First-principles data

| formula | symmetry | case | method | result |
|---|---|---|---|---|
| orthorhombic InAl5P2As4 | Pmm2 | - | GGA-PBEsol | a 4.008 Å; cell length b 4.017 Å; unit-cell edge length c 17.03 Å; calculated density 3.702 g/cm³; nearest-neighbor distance averaged over all atoms 2.437 Å |
| cubic Pb2SnTiO6 | Fm-3m | pressure: 3 GPa | GGA-PBEsol | a 7.953 Å; calculated density 8.940 g/cm³; nearest-neighbor distance averaged over all atoms 2.124 Å |